First-principles data

Within r2SCAN+U, PbMn2SnO8 (space group Cmmm) is found to have a 1D u_rms(Pb) at 0 K of 0.027 Å, a 1D u_rms(Mn) at 0 K of 0.034 Å, a 1D u_rms(Sn) at 0 K of 0.030 Å and a 1D u_rms(O) at 0 K of 0.055 Å.

Within r2SCAN, YPtSn (space group P-62m) is found to have a vibrational Helmholtz free energy at 50 K of 22 meV per atom, a vibrational Helmholtz free energy at 100 K of 16 meV per atom, a vibrational Helmholtz free energy at 200 K of -9 meV per atom, a vibrational Helmholtz free energy at 298 K of -45 meV per atom, a vibrational Helmholtz free energy at 600 K of -201 meV per atom and a vibrational Helmholtz free energy at 1000 K of -468 meV per atom.